hydroxylated α-cristobalite SiO2(101) (single silanols, 4.9 OH/nm²), C atom (in C2H8GaHfO3; bonded to 3 H and Ga; one of 2 alike) of the adsorbed product of the step Hf-O-H* + GaMe3 → Hf-O-GaMe2* + CH4 (earlier: HfCl4 binds at O-H and loses Cl as HCl, then H2O replaces the grafted group's Cl with OH, releasing HCl (three times)), adsorption density 0.61 nm⁻² / PBEsol ΔSCF on r²SCAN+rVV10 geometries (remark: its lab check passed, but had no case like this; the product may have lower forms) / C 1s core ionization energy (relative to the vacuum level of the surface with no adsorbate, calibrated using one experimental peak): 289.31 eV